Calculated properties

formula, space group, theory, result
Mn₃Ru, No. 63, r2SCAN meta-GGA, Ru local moment 0.30 Bohr magnetons
BaIrGa, No. 129, r2SCAN+rVV10, N(EF) 0.090 per eV per atom
NaGe(CO₃)(PO₄), No. 11, r2SCAN + spin-orbit coupling, valence-band spin splitting 0.00 meV; spin-splitting parameter α of the valence band 0.00 eV Å; spin splitting of the conduction band 0.00 meV; conduction band spin splitting parameter αc 0.00 eV Å
RbNa3Cu2As2, Pm, r2SCAN meta-GGA, effective mass of holes in the b direction 0.36 mₑ; effective hole mass along a direction tilted 15° from the normal to the a–b plane 2.1 mₑ; mh at 15° to [100] 4.6 mₑ